First-principles data

| formula | theory | remark | result |
|---|---|---|---|
| ε-GaSe(0001)/WSe2(0001) heterojunction | r2SCAN+rVV10 | this method missed its lab check | valence-band edge of GaSe above that of WSe2 -0.34 eV; conduction-band edge of GaSe above that of WSe2 -0.01 eV |
| Pa-3 FeS2(100) on P-4m2 Si3Ge(110) [diamond structure (100)] | r2SCAN+rVV10 with HSE06 band edges | - | valence-band edge of FeS2 above that of Si3Ge -1.18 eV; conduction-band edge of FeS2 above that of Si3Ge 0.23 eV |